First-principles data

| formula | case | functional | result |
|---|---|---|---|
| fifth transition state in the aqueous cleavage of the Zr-O bond of Zr(OH)3-OZr(OH)3 (a cluster model of ZrO2) by HF2⁻ | 3 further explicit waters, etchant at 1 mol/L, a path on which the metal first binds the new group; at this point: Zr-O breaks | B3LYP-D4/C-PCM | internuclear distance of the scissile Zr–O bond to the leaving group 3.472 angstrom; magnitude of the imaginary frequency ν‡ 62 cm^-1 |
| third transition state in the aqueous cleavage of the Zr-O bond of Zr(OH)3-OSi(OH)3 (a cluster model of a silicate of Zr) by HF with H3O⁺ | 3 further explicit waters, etchant at 1 mol/L, its parts already together, a path on which the metal first binds the new group; at this point: Zr-O breaks | B3LYP-D4/C-PCM | internuclear distance of the scissile Zr–O bond to the leaving group 3.339 angstrom; magnitude of the imaginary frequency ν‡ 63 cm^-1 |
| the third transition state in the aqueous cleavage of the Zr-O bond of ZrF3-OZr(OH)3 (a cluster model of ZrO2) by HF2⁻ | 3 further explicit waters, etchant at 1 mol/L, a path on which the metal first binds the new group; at this point: 2 H transfers | B3LYP-D4/C-PCM | internuclear distance of the scissile Zr–O bond to the leaving group 2.063 angstrom; magnitude of the imaginary frequency ν‡ 575 cm^-1 |
| first transition state in the aqueous cleavage of the Zr-O bond of Zr(OH)3-OZr(OH)3 (a cluster model of ZrO2) by H2O2 (keeping its O-O bond) | 3 further explicit waters, etchant at 1 mol/L, a path on which the metal first binds the new group; at this point: Zr-O forms | B3LYP-D4/C-PCM | internuclear distance of the scissile Zr–O bond to the leaving group 1.978 angstrom; magnitude of the imaginary frequency ν‡ 85 cm^-1; length of the forming Zr–O bond 3.189 angstrom; ∠(forming bond, bond to LG) 73 degrees |
| transition state in the aqueous cleavage of the Zr-O bond of Zr(OH)3-OSi(OH)3 (a cluster model of a silicate of Zr) by water | 3 further explicit waters, in pure water, hydrolysis; at this point: Zr-O breaks | B3LYP-D4/C-PCM | internuclear distance of the scissile Zr–O bond to the leaving group 3.195 angstrom; magnitude of the imaginary frequency ν‡ 92 cm^-1 |
| first transition state for cleavage of the Zr–O bond in the ZrO2 cluster model ZrF3-OZr(OH)3 by HF2⁻ in aqueous solution | 3 further explicit waters, etchant at 1 mol/L, a path on which the metal first binds the new group; at this point: Zr-F forms and H transfer | B3LYP-D4/C-PCM | internuclear distance of the scissile Zr–O bond to the leaving group 1.925 angstrom; magnitude of the imaginary frequency ν‡ 73 cm^-1; length of the forming Zr–F bond 3.242 angstrom; ∠(forming bond, bond to LG) 70 degrees |
| third intermediate in the aqueous cleavage of the Zr-O bond of Zr(OH)2F-OZr(OH)3 (a cluster model of ZrO2) by HF with H3O⁺ | 3 further explicit waters, etchant at 1 mol/L, its parts already together, a path on which the metal first binds the new group; at this point: with the bond whole and a new group other than water on the metal | B3LYP-D4/C-PCM | internuclear distance of the scissile Zr–O bond to the leaving group 2.461 angstrom |
| first intermediate in the aqueous cleavage of the Zr-O bond of Zr(OH)2F-OZr(OH)3 (a cluster model of ZrO2) by HF with H3O⁺ | 3 further explicit waters, etchant at 1 mol/L, its parts already together, a path on which the metal first binds the new group; at this point: with the bond whole and a new group other than water on the metal | B3LYP-D4/C-PCM | internuclear distance of the scissile Zr–O bond to the leaving group 2.030 angstrom |
| second intermediate in the aqueous cleavage of the Zr-O bond of Zr(OH)3-OSi(OH)3 (a cluster model of a silicate of Zr) by HF | 3 further explicit waters, etchant at 1 mol/L, a path on which the metal first binds the new group; at this point: with the bond whole and a new group other than water on the metal | B3LYP-D4/C-PCM | internuclear distance of the scissile Zr–O bond to the leaving group 2.376 angstrom; Zr–F distance to the incoming group 1.984 angstrom; angle between the newly formed bond and the leaving-group bond 83 degrees |
| TS2 for Zr–O cleavage in ZrF3-OZr(OH)3 (ZrO2 cluster model) by HF + H3O⁺ in water | 3 further explicit waters, etchant at 1 mol/L, its parts already together, a path on which the metal first binds the new group; at this point: 2 H transfers | B3LYP-D4/C-PCM | internuclear distance of the scissile Zr–O bond to the leaving group 2.300 angstrom; magnitude of the imaginary frequency ν‡ 683 cm^-1 |
| third intermediate in the aqueous cleavage of the Zr-O bond of Zr(OH)3-OZr(OH)3 (a cluster model of ZrO2) by H3PO4 | 3 further explicit waters, etchant at 1 mol/L, a path on which the metal first binds the new group; at this point: with the bond whole and a new group other than water on the metal | B3LYP-D4/C-PCM | internuclear distance of the scissile Zr–O bond to the leaving group 2.142 angstrom |
| gaseous Zr(OiPr)⁺ | triplet, cation of: isopropoxozirconium | ωB97X-D3(BJ) | zirconium–oxygen distance 1.809 angstrom |